First-principles data

Calculations on interstitial Ar in YAG (Y3Al5O12) [Ia-3d] with DFT-r2SCAN yield a Bader charge on Ar for defect charge state q = 0 of -0.09 e.
Calculations on Ar in an interstitial position (Ar_i) in luzonite Ga3AlAs4 [P-43m] (an ordered alloy) with DFT-r2SCAN yield a Bader charge on Ar for defect charge state q = 0 of -0.19 e.